Computed values

1. ScPtGa (Pnma), Ti substituting for Sc, 1 in 8: MACE-MPA-0 (machine-learned potential) substitution energy 0.94 eV
2. InGa5P4As2 (C222), Si substituting for Ga (site 1 of 3), 1 in 10: TM (remark: doubtful: it includes the strain energy of another functional's geometry) substitution energy 1.32 eV
3. tetragonal Ca-Pt-Pd compound Ca₂PtPd (P4/mmm), Zn_Pd center, site fraction 1/8: DFT-r2SCAN substitution energy 0.74 eV
4. trigonal W₂MoS₅Te (P3m1), P_S center (site 2 of 5), site fraction 1/20: SevenNet-l3i5+D3(BJ) (machine-learned potential) substitution energy 1.05 eV